Computed values

a free-standing (101) film of 8 cation layers cut from polar orthorhombic (Pca21) ZrO2, polar axis c, with 1 × (OH⁻ added on the positive face and H⁺ added on the negative face) per 37 Å² cell
functional: r²SCAN+rVV10
remark: not checked against measurements
mean metal–ligand bond distance ⟨d⟩ in metal layer 1 numbered from the positive polar face: 2.085 angstrom
mean metal–ligand bond distance ⟨d⟩ in metal layer 2 numbered from the positive polar face: 2.175 angstrom
mean metal–ligand bond distance ⟨d⟩ in metal layer 3 numbered from the positive polar face: 2.160 angstrom
mean metal–ligand bond distance ⟨d⟩ in metal layer 4 numbered from the positive polar face: 2.150 angstrom
mean metal–ligand bond distance ⟨d⟩ in metal layer 5 numbered from the positive polar face: 2.150 angstrom
mean metal–ligand bond distance ⟨d⟩ in metal layer 6 numbered from the positive polar face: 2.148 angstrom